When low-density a-InGaZnO4 (5.24 g/cm³) with interstitial H is calculated with r²SCAN (remark: a learned potential made the glass; the activation energy is too high, to judge by measurements), the sample-to-sample standard deviation of the long-range migration barrier out of the deepest site, charge state +1 is 0.13 eV. When H interstitial in 5:1:3 (In:Ga:Zn) amorphous In-Ga-Zn oxide is calculated with HSE06 (relaxed in HSE06) (remark: a learned potential made the glass; the activation energy is too high, to judge by measurements), the sample-to-sample standard deviation of the long-range migration barrier out of the deepest site, charge state +1 is 0.18 eV.